Calculated properties

We ran PET-OMat-S (machine-learned potential) on PdAuSn2 in P-3m1 (+0.75% uniaxial strain along [0001]) and found that its volume is 22 Å³ per atom.
We ran PBE+D3(BJ) on TaPBr in P-6m2 (remark: doubtful) and found that its density of states within about 0.2 eV of the Fermi level is 0.296 states/eV per atom.
When TaSi3C2Ge2 in Pm is calculated with PBEsol, the density of states within about 0.2 eV of the Fermi level is 0.294 states/eV per atom.
We ran LDA on 1T-TiSe2 in P-3m1 (-0.5% biaxial strain in the (0001) plane) and found that its density of states within about 0.2 eV of the Fermi level is 0.328 states/eV per atom and its mean Fermi velocity is 4.368 10⁵ m/s.
When tetragonal NdOI in P4/nmm (at 8 GPa) is calculated with r²SCAN, the largest spin moment on one atom is 2.674 μB.
We ran RPBE on cubic Ba3GeTe4 in Pm-3m and found that its mean electron mass is 0.16 electron masses.
When tetragonal BaPbTi2O6 in P4/mmm is calculated with PBEsol, the density is 7.249 g/cm³, the mean distance to the nearest neighbour is 2.129 Å, the lattice constant a is 3.948 Å, the lattice constant c is 7.883 Å and the mean distance from the Pb site to its 12 nearest neighbours is 2.778 Å.
Experimentally, CuAl (C2/m) has a band gap of 0 eV (metallic, no gap). We ran WC on CuAl in Pm-3m and found that its computed band gap is 0.0 eV.